First-principles data

| crystal | symmetry | case | functional | result |
|---|---|---|---|---|
| RhPt2 | I41/amd | - | PBEsol | atomic volume 14.5 Å³/atom |
| YB6 | Pm-3m | (110) surface plane, t_film = 8.6 Å | PBEsol | electronic density of states near the Fermi level (within about 0.2 eV) 0.260 states/eV per atom |
| ordered InAs0.2Sb0.8 | C2/m | neutral antimony monovacancy (site 1 of 2), supercell of 30 atoms | SOGGA | electronic density of states near the Fermi level (within about 0.4 eV) 0.507 states/eV per atom |
| SrAgCu2 | R3m | (11-20) surface plane, t_film = 4.3 Å | PBEsol | work function Φ 3.80 eV |
| ordered Zr0.125Ti0.875Se | Cm | - | PET-MAD-S 1.6 (machine-learned potential) | atomic volume 18.0 Å³/atom |
| Mg6Pt5Ag | P2/m | - | HISS | electronic density of states near the Fermi level (within about 0.4 eV) 0.193 states/eV per atom |
| Ni3GaB | R-3m | - | HSE06 | atomic volume 10.8 Å³/atom |
| Pd20Te7 | R-3 | tellurium-site sulfur (12-fold site), 1 in every 14 substituted | PBEsol | substitutional energy 1.09 eV |